reaction Ir(MeCp)(cod)* → Ir(MeCp)* + cod* on Ir(211) precovered with 5.5 H per nm², 1.82 nm² cell, cod: 1,5-cyclooctadiene / rev-vdW-DF2 (remark: the barrier may be far too high, as the path may not begin at the reactant's lowest pose; a lower path may have been missed) / d(Ir–C) at the transition state for the bond being cleaved 2.40 Å / TS imaginary mode frequency with a frozen slab (absolute value) 52 cm⁻¹ / net Bader charge on the adsorbate in the activated complex -0.35 e / ZPE correction to the forward barrier -0.14 eV